initially bare amorphous HfO2, after replacing 7.5 O per nm² by S, 1.20 nm² cell
functional: r²SCAN+rVV10
remark: a rebuilt layer, which a real surface needn't reach; from a provisional projection; one patch of a glass that a learned potential made; the slab may be too thin
mean pre-modification ICOHP of the unbroken back bonds to O for a lifted surface Hf atom that binds 3 added S: -5.80 eV
ICOHP_avg of retained Hf–O back bonds following the modification step (lifted surface Hf coordinated by 3 introduced S): -6.59 eV